Simulation summary

At the r²SCAN level, a 3C-SiC crystal (F-43m) with 3.0×10²¹ zinc atoms per cubic centimeter incorporated on 6.25% of its carbon sites (periodic neutral impurities, r2SCAN lattice of the undoped host, spin-orbit coupling neglected) (remark: not checked against measurements; the valence band edge is ill-defined) shows an energy shift on doping of the lowest component of the split valence band maximum in the majority-spin channel of -0.533 eV, a spectral wt. (lowest VB-edge sublevel, maj. spin) of 64 %, a doping-induced valence-band-edge shift ΔEv for the second-lowest split component (majority spin) of 1.621 eV and a majority-spin spectral weight carried by the second-lowest level arising from the splitting of the valence band maximum (VBM) of 29 %.

According to LAK on r2SCAN geometries, ZnO (P63mc) at a doping level of 2.6×10²¹ cm⁻³ (6.25% substitution of Zn by Pb) (periodic neutral impurities, r2SCAN lattice of the undoped host, spin-orbit coupling neglected) (remark: not checked against measurements) has a dopant-induced energy shift of the lowest-lying state split from the valence-band edge of -0.500 eV, a spectral weight (SW) of the lowest of the levels split from the top of the valence band of 8 %, a shift of the second-lowest VBM sublevel (doped − undoped) of 0.075 eV and a spectral weight w of the second-lowest-lying state split from the VB edge of 76 %.

According to r²SCAN, Zn2SnO4 (P4122) with Hf on 6.25% of the Zn sites (1.5×10²¹ cm⁻³) (periodic array of neutral dopants, site beside 6 O, at the undoped r2SCAN lattice, site symmetry 2, no spin-orbit coupling) (remark: not checked against measurements; another form is close in energy, and other methods may prefer it) has a dopant-induced energy shift of the lowest-lying state split from the valence-band edge of -0.451 eV, a spectral weight (SW) of the lowest of the levels split from the top of the valence band of 10 %, a shift of the second-lowest VBM sublevel (doped − undoped) of -0.102 eV, a spectral weight w of the second-lowest-lying state split from the VB edge of 43 %, a doping-induced shift of the third-lowest level into which the valence band edge splits of 0.047 eV and a third-lowest split VB-edge level spectral weight of 27 %.

At the HSE06 on r2SCAN+rVV10 geometries level, W-site-doped 2H-WSe₂ (P63/mmc) with an atomic ratio Hf/(W + Hf) of 4.17% (6.7×10²⁰ cm⁻³) (layered bulk, periodic dopants (q = 0), undoped r2SCAN+rVV10 cell, w/o SOC) (remark: not checked against measurements; its carriers are neither clearly free nor bound; the valence band edge is ill-defined) shows a dopant-induced energy shift of the lowest-lying state split from the valence-band edge of -0.545 eV, a spectral weight (SW) of the lowest of the levels split from the top of the valence band of 17 %, a shift of the second-lowest VBM sublevel (doped − undoped) of 0.226 eV and a spectral weight w of the second-lowest-lying state split from the VB edge of 81 %.

According to r2SCAN on r2SCAN+rVV10 geometries, Mo-site-doped 2H-MoSe₂ (P63/mmc) with an atomic ratio Ti/(Mo + Ti) of 4.17% (6.7×10²⁰ cm⁻³) (layered bulk, periodic dopants (q = 0), undoped r2SCAN+rVV10 cell, w/o SOC) (remark: not checked against measurements) has a dopant-induced energy shift of the lowest-lying state split from the valence-band edge of -0.531 eV, a spectral weight (SW) of the lowest of the levels split from the top of the valence band of 11 %, a shift of the second-lowest VBM sublevel (doped − undoped) of 0.126 eV and a spectral weight w of the second-lowest-lying state split from the VB edge of 87 %.

At the TASK on r2SCAN geometries level, cubic BN (F-43m) with Si/(Si+N) = 6.25% (5.3×10²¹ cm⁻³) (regular array of uncharged dopant atoms, r2SCAN-optimized cell of the undoped host, site point group -43m, spin-orbit effects omitted) (remark: not checked against measurements; another form is close in energy, and other methods may prefer it; its carriers are neither clearly free nor bound; the valence band edge is ill-defined) shows an energy shift on doping of the lowest component of the split valence band maximum in the majority-spin channel of -0.806 eV, a spectral wt. (lowest VB-edge sublevel, maj. spin) of 57 %, a doping-induced valence-band-edge shift ΔEv for the second-lowest split component (majority spin) of 2.014 eV and a majority-spin spectral weight carried by the second-lowest level arising from the splitting of the valence band maximum (VBM) of 37 %.

According to r²SCAN, InAs (F-43m) with F on 3.12% of the As sites (5.6×10²⁰ cm⁻³) (periodic array of neutral dopants, at the undoped r2SCAN+rVV10 lattice, site symmetry mm2, no spin-orbit coupling) (remark: not checked against measurements) has a dopant-induced energy shift of the lowest-lying state split from the valence-band edge of -0.105 eV, a spectral weight (SW) of the lowest of the levels split from the top of the valence band of 57 %, a shift of the second-lowest VBM sublevel (doped − undoped) of -0.031 eV and a spectral weight w of the second-lowest-lying state split from the VB edge of 29 %.

At the HSE06 on r2SCAN geometries level, cubic SrTiO₃ (Pm-3m) with Mo/(Mo+Ti) = 12.5% (2.1×10²¹ cm⁻³) (periodic neutral impurities, r2SCAN lattice of the undoped host, spin-orbit coupling neglected) (remark: not checked against measurements; its carriers are neither clearly free nor bound) shows an energy shift on doping of the lowest component of the split valence band maximum in the majority-spin channel of -0.207 eV, a spectral wt. (lowest VB-edge sublevel, maj. spin) of 13 %, a doping-induced valence-band-edge shift ΔEv for the second-lowest split component (majority spin) of -0.077 eV and a majority-spin spectral weight carried by the second-lowest level arising from the splitting of the valence band maximum (VBM) of 87 %.